Simulation summary

| crystal | symmetry | case | method | orientationally averaged effective hole mass (harmonic average) [mₑ] | strain energy per atom [meV/atom] | shear stress τ [GPa] |
|---|---|---|---|---|---|---|
| orthorhombic Zn3K2P2Br2 | Ima2 | [001], [100] shear strain component = +4.5% | GGA-PBE | 1.151 | -0.157 | -0.033 |